clean Ru(0001), reaction Ru(dmbd)(CO)3 → C9H9O3Ru* + H* (by C-H scission; Ru(dmbd)(CO)3 = tricarbonyl(2,3-dimethylbutadiene)ruthenium) at a full inhibitor layer of acetic acid (bound by AcOH → C2H3O2* + ½ H2; 7.6 per nm²), less one molecule per cell,, simulation cell cross-section 1.57 nm² by r2SCAN+rVV10 -> net Bader charge of the reacting Ru atom at the TS 0.08 e, net Bader charge of the reacting C atom at the TS -0.07 e, net Bader charge of the reacting H atom at the TS -0.16 e
TiN(111), with a full layer of O in the places of the next N, and H on one O in three, carrying the product of O-H* + RuCp2 → O-Ru(C5H5)* + CpH, reaction Ru(C5H5)* + H2 → RuH* + CpH, simulation cell cross-section 0.93 nm² by r2SCAN+rVV10 (remark: an unconfirmed saddle; its electronic state is in doubt; the saddle covers only an earlier part of the step) -> net Bader charge of the reacting Ru atom at the TS 0.82 e